Cs1 O2 Sb1 in C2/c
functional: r²SCAN
E_form: -1.63 eV atom⁻¹

Mg2 Se4 Si1 in Pnma
functional: r²SCAN
E_form: -1.08 eV atom⁻¹

La2C3 (lanthanum sesquicarbide) in I-43d, spin polarisation off
functional: r²SCAN+rVV10
E_form: -0.32 eV atom⁻¹

In1 Na1 O6 Si2 in C2/c
functional: r²SCAN
E_form: -2.64 eV atom⁻¹

RbLiO in Pnma
functional: HSE
E_form: -1.38 eV atom⁻¹

hafnium cobalt silicide Hf3Co2Si3 in Cmcm
functional: r²SCAN
E_form: -0.82 eV atom⁻¹

Ce-Ni-Zn compound CeNi6Zn6 in Immm
functional: revTPSS
E_form: -0.26 eV atom⁻¹

manganese platinum selenide MnPt2Se6 in C2/m
functional: r²SCAN
E_form: -0.52 eV atom⁻¹

Co-Ir compound CoIr5 in Cmmm
functional: r²SCAN
E_form: 0.01 eV atom⁻¹

magnesium zinc oxide MgZn3O4 in Cm
functional: HSE
E_form: -1.84 eV atom⁻¹

L10 CrPt in P4/mmm
functional: r²SCAN
E_form: -0.48 eV atom⁻¹

TiS (titanium(II) sulfide) in P63/mmc
functional: GGA-PBEsol
E_form: -1.59 eV atom⁻¹
measured: formation enthalpy -271.96 kJ/mol (NiAs type, 298 K)

o-erbium manganite
functional: r²SCAN
E_form: -3.08 eV atom⁻¹

As1 Cu3 S2 Se2 in C2
functional: r²SCANh
E_form: -0.27 eV atom⁻¹

PdSeO3 in P21/m
functional: vdW-DF3-opt2
E_form: -0.70 eV atom⁻¹

Ca2 H3 I1 in P-3m1
functional: r²SCAN+rVV10
E_form: -0.97 eV atom⁻¹

copper vanadium oxide CuV5O12 in C2
functional: r²SCAN+U
E_form: -2.21 eV atom⁻¹

Ti4CrGe3 in I4/mcm
functional: r²SCAN
E_form: -0.63 eV atom⁻¹

As1 Rh1 Se1 in Pbca
functional: r²SCAN
E_form: -0.66 eV atom⁻¹

Ca1 Fe1 La1 Mo1 O6 in Pc
functional: r²SCAN+U
E_form: -2.73 eV atom⁻¹

L12 Zr3In
functional: r²SCAN
E_form: -0.30 eV atom⁻¹

Cd3Se2S in Cc
functional: r²SCAN+rVV10
E_form: -0.74 eV atom⁻¹

double perovskite Ca2FeWO6 in P21/c
functional: r²SCAN+U
E_form: -2.68 eV atom⁻¹

zinc-blende BeS in F-43m
functional: r²SCAN+rVV10
E_form: -1.24 eV atom⁻¹
measured: formation enthalpy -234.3 kJ/mol, or -1.2142 eV/atom (298 K)